Simulation summary

Within PBEsol ΔSCF on r2SCAN+rVV10 geometries, a Cl atom (in Cl3Si; bonded to Si, and to Hf of the surface) of reacted SiCl4 (split into Cl3Si (on Hf and O) and Cl (on Hf)) on fluorinated monoclinic HfO2(001), with 7.6 bridging F per nm² (coverage 0.95 per nm²) (remark: its lab check passed, but had no case like this; one of several forms of this termination; the surface is metastable, as it has a lower form; other products may be lower) is found to have a BE(Cl 2p3/2) relative to E_vac of the surface prior to adsorption (single-line experimental calibration) of 205.76 eV.